Crystal	Case	Theory	Remark	Contribution of the assigned motion to the band [%]
hydroxylated (-111) surface of monoclinic HfO2 with 2.3 terminal OH/nm² and 2.3 bridging OH/nm²	band of the Hf-O stretch of OH bonded to Hf and In (mixed with the symmetric In-C stretch of CH3 bonded to In; In-O stretch of OH bonded to Hf and In; one mode per cell) at the reacting site after the step O-H* + InMe3 → O-InMe2* + CH4, computational cell 1.3 nm² in area	r2SCAN+rVV10	noisy force constants; the product may have lower forms; less sure, as it couples to atoms that were held	56
Ir(111) (clean)	band of the bend of CH bonded to two C and Pt (mixed with the C-C stretch of CH bonded to two C and Pt; the highest in wavenumber of 4 such; one mode per cell) at the reacting site after the step Pt(MeCp)Me3 → Pt(MeCp)Me2* + Me*, computational cell 1.0 nm² in area	r2SCAN+rVV10	other bonds also changed, which the equation doesn't show; the product may have lower forms	45
hydroxylated α-Al2O3(0001), with 15.3 bridging OH per nm²	band of the scissor of CH2 bonded to C and Ru (one mode per cell) at the reacting site after the step Ru(dmbd)(CO)3 → Ru(dmbd)(CO)2* + CO (dmbd = 2,3-dimethylbutadiene), 1.4 nm² cell	r2SCAN+rVV10	the product may have lower forms	69
(-111)-oriented monoclinic ZrO2 with a bare surface	band of the skeletal bend at N bonded to two C and two Zr (mixed with the rock of CH3 bonded to N; the higher in wavenumber of 2 such; one mode per cell) at the reacting site after the step SiMe3(NMe2) → SiMe3* + NMe2*, computational cell 1.3 nm² in area	r2SCAN+rVV10	the product may have lower forms	59
α-cristobalite SiO2(101) with 4.9 single silanols per nm²	band of the skeletal bend at N bonded to two C and Si (mixed with the rock of CH3 bonded to C; one mode per cell) at the reacting site after the step O-SiMe3* + SiH2(NEt2)2 → O-SiH2(NEt2)* + SiMe3(NEt2) (earlier: SiMe3(NMe2) binds at O-H and loses NMe2 as HNMe2), 1.6 nm² cell	r2SCAN+rVV10	the product may have lower forms; less sure, as it couples to atoms that were held	61
β-Si3N4(0001) with 6.0 NH2 and 6.0 NH per nm²	band of the bend of NH bonded to two Si (the lower in wavenumber of 2 such; 3 modes per cell) at the reacting site before the step N-H* + HfI4 → N-HfI3* + HI, 1.5 nm² cell	r2SCAN+rVV10	-	70
Rh(111) (clean)	band of the umbrella of CH3 bonded to N (mixed with the antisymmetric deformation of CH3 bonded to Si; 2 modes per cell) at the reacting site after the step SiMe3(NMe2) → SiMe3* + NMe2*, computational cell 1.0 nm² in area	r2SCAN+rVV10	the product may have lower forms	63
Ru(0001) (clean)	band of the bend of SiH bonded to three Ru (mixed with the antisymmetric stretch of H bonded to Ru and Si; the lower in wavenumber of 2 such; 2 modes per cell) at the reacting site before the step SiH3* → SiH2* + H* (earlier: SiH4 dissociates at its bond to H), computational cell 1.0 nm² in area	r2SCAN+rVV10	other bonds also changed, which the equation doesn't show	53